Calculated properties

Compound  System  Method  Remark  Result
polar orthorhombic (Pca21) Hf0.5Zr0.5O2 with La on 6.25% of the cation sites and compensating vacancies on 1.56% of the O sites  (001) film at +2% biaxial strain, one quasi-random Hf15Zr15La2O63 cell, uniform polarization reversal through the tetragonal structure  GGA-PBEsol  not checked against measurements; the tetragonal structure is no minimum here, so the path may pass by others  ΔEsw (switching barrier) 53.2 meV per formula unit; E_reversed − E_initial (dopants fixed in place) 33.4 meV per formula unit; spontaneous polarization Ps (half the switched charge along c) 40.4 μC/cm2
polar orthorhombic (Pca21) HfO2 with Mg on 3.12% of the cation sites and compensating vacancies on 1.56% of the O sites  (111) film at -1% biaxial strain, one quasi-random Hf31MgO63 cell, uniform polarization reversal with the polar and spacer layers swapping roles  r2SCAN+rVV10  not checked against measurements; another path to the same state is lower  ΔEsw (switching barrier) 85.5 meV per formula unit
wurtzite AlN alloyed with Sc at 8.33% of the cation sites  (0001) film at 0% biaxial strain, one quasi-random Al44Sc4N48 cell, lowest unconstrained path found for polarization reversal in 48 formula units  LDA  not checked against measurements  ΔEsw (switching barrier) 85.0 meV per formula unit
polar orthorhombic (Pca21) HfO2 with Gd on 3.12% of the cation sites and F on 1.56% of the anion sites  stress-free, one quasi-random Hf31GdO63F cell, uniform polarization reversal with the polar and spacer layers swapping roles  LDA  not checked against measurements; another path to the same state is lower  ΔEsw (switching barrier) 136.2 meV per formula unit
wurtzite GaN alloyed with Lu at 8.33% of the cation sites  (0001) film at +1% biaxial strain, one quasi-random Ga44Lu4N48 cell, uniform polarization reversal through the layered hexagonal structure  HSE06 on r2SCAN+rVV10 geometries  not checked against measurements  ΔEsw (switching barrier) 471.1 meV per formula unit
wurtzite AlN alloyed with Nd at 16.7% of the cation sites  stress-free, one quasi-random Al40Nd8N48 cell, uniform polarization reversal through the layered hexagonal structure  r²SCAN  not checked against measurements  ΔEsw (switching barrier) 308.1 meV per formula unit; E_reversed − E_initial (dopants fixed in place) 10.2 meV per formula unit; spontaneous polarization Ps (half the switched charge along c) 121.6 μC/cm2
Al,Gd-codoped polar orthorhombic (Pca2_1) ZrO2 with Al on 3.12% and Gd on 3.12% of the cation sites and compensating vacancies on 1.56% of the O sites  stress-free, one quasi-random Zr30AlGdO63 cell, uniform polarization reversal with oxygen crossing the cation planes, through Pbcm  HSE06 on r2SCAN+rVV10 geometries  not checked against measurements  ΔEsw (switching barrier) 147.7 meV per formula unit
AlN (wurtzite)  (0001) film at +1% biaxial strain, lowest unconstrained path found for polarization reversal in 48 formula units  GGA-PBEsol  not checked against measurements  ΔEsw (switching barrier) 89.2 meV per formula unit
wurtzite GaN alloyed with Sc at 50% of the cation sites  (0001) film at -2% biaxial strain, one quasi-random Ga24Sc24N48 cell, uniform polarization reversal through the layered hexagonal structure  r2SCAN+rVV10  not checked against measurements  ΔEsw (switching barrier) 292.8 meV per formula unit; E_reversed − E_initial (dopants fixed in place) 1.1 meV per formula unit
Pca2₁ HfO2  (001) film at -3% biaxial strain, lowest unconstrained path found for polarization reversal in 32 formula units  GGA-PBEsol  not checked against measurements; the path passes a structure below both polar states  ΔEsw (switching barrier) 29.2 meV per formula unit
polar orthorhombic Hf0.5Zr0.5O2 (space group Pca2_1) with 12.5% of the cations replaced by In and 12.5% by Nb  stress-free, one quasi-random Hf12Zr12In4Nb4O64 cell, lowest unconstrained path found for polarization reversal in 32 formula units  GGA-PBEsol  not checked against measurements  ΔEsw (switching barrier) 39.9 meV per formula unit
Pca2₁ Hf0.5Zr0.5O2  stress-free, one quasi-random Hf16Zr16O64 cell, uniform polarization reversal with the polar and spacer layers swapping roles  LDA  not checked against measurements; another path to the same state is lower  ΔEsw (switching barrier) 144.7 meV per formula unit
polar orthorhombic (Pca21) Hf0.5Zr0.5O2 with Ce on 6.25% of the cation sites  (111) film at -2% biaxial strain, one quasi-random Hf15Zr15Ce2O64 cell, uniform polarization reversal with the polar and spacer layers swapping roles  GGA-PBEsol  not checked against measurements  ΔEsw (switching barrier) 32.3 meV per formula unit; E_reversed − E_initial (dopants fixed in place) -1.0 meV per formula unit; spontaneous polarization Ps (half the switched charge along c) 54.1 μC/cm2
polar orthorhombic (Pca21) Hf0.5Zr0.5O2 with Al on 6.25% of the cation sites and compensating vacancies on 1.56% of the O sites  stress-free, one quasi-random Hf15Zr15Al2O63 cell, lowest unconstrained path found for polarization reversal in 32 formula units  r2SCAN+rVV10  not checked against measurements  ΔEsw (switching barrier) 30.4 meV per formula unit
wurtzite Al0.67Sc0.33N alloyed with La at 16.7% of the cation sites  (0001) film at +2% biaxial strain, one quasi-random Al24Sc16La8N48 cell, uniform polarization reversal through the layered hexagonal structure  HSE06 on r2SCAN+rVV10 geometries  not checked against measurements  ΔEsw (switching barrier) 179.7 meV per formula unit
lanthanum-doped wurtzite AlN (8.33% of cation sites) with dopants filling consecutive basal planes in turn  stress-free, Al44La4N48 cell, lowest unconstrained path found for polarization reversal in 48 formula units  LDA  not checked against measurements  ΔEsw (switching barrier) 73.1 meV per formula unit